{"formula": "wurtzite GaN", "sg": "P63mc", "case": "Li on Ga's site next to Sn on Ga's site, charge 0, spin 1/2, about C1 symmetry, nucleus: Ga with 4 N at 1.93 to 1.95 Å, 1.94 Å from the atom with the most spin", "xc": "r²SCAN on HSE06 geometries", "quadrupole coupling eQVzz/h of ⁶⁹Ga [MHz]": 10.8, "net spin on the atom (in its Voronoi cell) [electrons]": -0.006}
{"formula": "β-Ga₂O₃", "case": "tin-lithium pair (SnGa–LiGa), charge +1, spin 1, on the Ga site with 4 O at a mean 1.84 Å and the Ga site with 6 O at a mean 2.00 Å, about Cs symmetry, nucleus: Ga with 4 O at 1.82 to 1.86 Å, 3.31 Å from the atom with the most spin, mean of 2 alike", "xc": "HSE06", "remark": "the sign means little, as η is near 1", "quadrupole coupling eQVzz/h of ⁶⁹Ga [MHz]": 17.5, "field-gradient asymmetry η": 0.97}